Calculated properties

hydroxylated monoclinic ZrO₂(1̄11) surface (4.5 bridging OH/nm²), surface Zr atom (bonded to 6 O, and to N of the adsorbate; 1.5 Å below the adsorbate-free surface's top heavy atom; one of 2 alike) beside intact adsorbed Sn(NMe2)4, coverage 0.75 × 10¹⁴ cm⁻² by HSE06 ΔSCF on r2SCAN+rVV10 geometries (remark: its lab check passed, but had no case like this; a bond of the surface opens; less sure, as electrons probably drifted into a level that the hole pulls down; less sure for a transition metal in a compound) => Zr 3d5/2 binding energy shift relative to the substrate peak -0.05 eV
amorphous InGaZnO₄ surface with OH at an areal density of 6.9 nm⁻², Zr atom (in C7H12NOZr; bonded to O, N and 5 C, and to 2 O of the surface) of the adsorbed product of the step O-Zr(C5H5)(NMe2)2* + H2O → O-Zr(C5H5)(NMe2)(OH)* + HNMe2 (earlier: ZrCp(NMe2)3 binds at O-H and loses NMe2 as HNMe2), coverage 0.86 × 10¹⁴ cm⁻² by HSE06 ΔSCF on r2SCAN+rVV10 geometries (remark: not checked against measurements; one small patch, and a learned potential made the glass; the surface is metastable, as it has a lower form; the product may have lower forms; less sure for a transition metal in a compound) => ΔEB(Zr 3d5/2) referenced to Zr bonded to 3 N and 5 C in gas-phase CpZr(NMe2)3 0.58 eV
clean Cu(111) surface, Zr atom (bonded to 4 N, and to Cu of the surface) of intact adsorbed Zr(NMe2)4, coverage 0.67 × 10¹⁴ cm⁻² by RPBE ΔSCF on r2SCAN+rVV10 geometries (remark: not checked against measurements; less sure for a transition metal in a compound) => core-level Zr 3d5/2 binding-energy shift (relative to Zr bonded to 4 N in gaseous Zr(NMe2)4, after adding the adsorbate-free surface's work function) -0.15 eV
fluorinated monoclinic HfO2(-111), with 18.3 F per nm², Zr atom (bonded to 3 N and 5 C, and to F of the surface) of intact adsorbed ZrCp(NMe2)3, coverage 0.76 per nm² by PBEsol ΔSCF on r2SCAN+rVV10 geometries (remark: not checked against measurements; the surface is metastable, as it has a lower form; partly dissociated, with a bond stretched by over 18%; a bond of the surface opens; less sure for a transition metal in a compound) => ΔEB(Zr 3d5/2) referenced to Zr bonded to 3 N and 5 C in gas-phase CpZr(NMe2)3 1.94 eV
wurtzite ZnO(101̄0) fluorinated to 11.9 F/nm², Zr atom (in Cl3Zr; bonded to 3 Cl, and to 2 F and O of the surface) of reacted ZrCl4 (split into Cl3F2Zr (with F2 from the slab, on O and Zn) and Cl (on Zn)), coverage 0.75 × 10¹⁴ cm⁻² by HSE06 ΔSCF on r2SCAN+rVV10 geometries (remark: not checked against measurements; the surface is metastable, as it has a lower form; other products may be lower; less sure, as electrons probably drifted into a level that the hole pulls down; less sure for a transition metal in a compound) => Zr 3d5/2 core-level shift with respect to Zr bound to 4 Cl atoms in gaseous ZrCl₄ 0.35 eV
α-cristobalite SiO2(101) with 4.9 NH2 per nm², Zr atom (in C6H18N3Zr; bonded to 3 N, and to 2 N of the surface) of the adsorbed product of the step N-H* + Zr(NMe2)4 → N-Zr(NMe2)3* + HNMe2, coverage 0.61 per nm² by HSE06 ΔSCF on r2SCAN+rVV10 geometries (remark: not checked against measurements; one of several forms of this termination; the surface is metastable, as it has a lower form; the product may have lower forms; less sure for a transition metal in a compound) => Zr 3d5/2 CLS relative to Zr bonded to 4 N in gaseous TDMAZ -0.51 eV